[transition-state theory on optB88-vdW//r²SCAN+rVV10] α-cristobalite SiO2(101) with 4.9 NH2 per nm², HfCl4 adsorbed, 1.63 nm² cell (remark: not checked against measurements; the slab has a lower form; the surface is metastable, as it has a lower form): Arrhenius activation energy E_a,des for desorption of the intact molecule, T = 250 °C = 1.56 eV, log10 k_des (k_des in s⁻¹) for desorption of the intact molecule at 150 °C = -1.0, log10 k_des (k_des in s⁻¹) for desorption of the intact molecule at 250 °C = 2.6, log10 k_des (k_des in s⁻¹) for desorption of the intact molecule at 350 °C = 5.0, log10 k_des (k_des in s⁻¹) for desorption of the intact molecule at 450 °C = 6.7
[transition-state theory on rev-vdW-DF2//r²SCAN+rVV10] bare Ru(0001), bis(2,4-dimethylpentadienyl)ruthenium adsorbed on a full inhibitor layer of (dimethylamino)trimethylsilane (bound by SiMe3(NMe2) → SiC5H14N* + ½ H2; 1.9 per nm²), less one molecule per cell,, 1.57 nm² cell (remark: not checked against measurements; the inhibitors move aside, over an unknown barrier; with estimated vibrations): Arrhenius activation energy E_a,des for desorption of the intact molecule, T = 250 °C = 1.86 eV, log10 k_des (k_des in s⁻¹) for desorption of the intact molecule at 150 °C = -2.5, log10 k_des (k_des in s⁻¹) for desorption of the intact molecule at 250 °C = 1.7, log10 k_des (k_des in s⁻¹) for desorption of the intact molecule at 350 °C = 4.6
[transition-state theory on r²SCAN+rVV10] bare (110) face of tungsten, HfCl4 adsorbed on a full inhibitor layer of N,N-dimethylaniline (bound by PhNMe2 → C8H10N* + ½ H2; 2.0 per nm²), 1.48 nm² cell (remark: not checked against measurements; with estimated vibrations): Arrhenius activation energy E_a,des for desorption of the intact molecule, T = 250 °C = 1.10 eV, lg(A/s⁻¹) for desorption of the undissociated molecule, T = 250 °C = 18.3, log10 k_des (k_des in s⁻¹) for desorption of the intact molecule at 150 °C = 5.2, log10 k_des (k_des in s⁻¹) for desorption of the intact molecule at 250 °C = 7.7, log10 k_des (k_des in s⁻¹) for desorption of the intact molecule at 350 °C = 9.4
[transition-state theory on r²SCAN+rVV10] a-Si₃N₄ surface bearing 4.3 NH₂ groups and 4.3 NH groups per nm², tricarbonyl(cycloheptatriene)molybdenum adsorbed on a full inhibitor layer of acetylacetone (enol) (bound by Hacac + NH2* → C5H7O2* + NH3; 3.4 per nm²), 1.16 nm² cell (remark: not checked against measurements; one patch of a glass that a learned potential made; the slab has a lower form; with estimated vibrations): Arrhenius activation energy E_a,des for desorption of the intact molecule, T = 250 °C = 0.54 eV, lg(A/s⁻¹) for desorption of the undissociated molecule, T = 250 °C = 17.9, log10 k_des (k_des in s⁻¹) for desorption of the intact molecule at 150 °C = 11.5, log10 k_des (k_des in s⁻¹) for desorption of the intact molecule at 250 °C = 12.7
[transition-state theory on optB88-vdW//r²SCAN+rVV10] bare (110) face of molybdenum, bis(dimethylamino)dimethylsilane adsorbed, 1.12 nm² cell (remark: not checked against measurements; crowded by its periodic images): Arrhenius activation energy E_a,des for desorption of the intact molecule, T = 250 °C = 1.49 eV, log10 k_des (k_des in s⁻¹) for desorption of the intact molecule at 150 °C = 3.7, log10 k_des (k_des in s⁻¹) for desorption of the intact molecule at 250 °C = 7.1, log10 k_des (k_des in s⁻¹) for desorption of the intact molecule at 350 °C = 9.4, log10 k_des (k_des in s⁻¹) for desorption of the intact molecule at 450 °C = 11.0
[transition-state theory on optB88-vdW//r²SCAN+rVV10] amorphous Al2O3 with 7.2 OH per nm², methoxo(methyl)bis(methylcyclopentadienyl)hafnium adsorbed, 2.22 nm² cell (remark: not checked against measurements; includes a rearrangement of the surface; one patch of a glass that a learned potential made; the slab has a lower form): Arrhenius activation energy E_a,des for desorption of the intact molecule, T = 250 °C = 1.38 eV, log10 k_des (k_des in s⁻¹) for desorption of the intact molecule at 150 °C = 6.3, log10 k_des (k_des in s⁻¹) for desorption of the intact molecule at 250 °C = 9.4, log10 k_des (k_des in s⁻¹) for desorption of the intact molecule at 350 °C = 11.5, log10 k_des (k_des in s⁻¹) for desorption of the intact molecule at 450 °C = 13.0
[transition-state theory on HSE06-D3(BJ)//r²SCAN+rVV10] non-crystalline HfO₂ with 6.7 surface OH groups per square nanometer, bis(ethylcyclopentadienyl)ruthenium adsorbed on a full inhibitor layer of ethanol (bound by EtOH + OH* → C2H5O* + H2O; 5.9 per nm²), 1.19 nm² cell (remark: not checked against measurements; one patch of a glass that a learned potential made; with estimated vibrations): Arrhenius activation energy E_a,des for desorption of the intact molecule, T = 250 °C = 0.75 eV, log10 k_des (k_des in s⁻¹) for desorption of the intact molecule at 150 °C = 9.3, log10 k_des (k_des in s⁻¹) for desorption of the intact molecule at 250 °C = 11.0, log10 k_des (k_des in s⁻¹) for desorption of the intact molecule at 350 °C = 12.2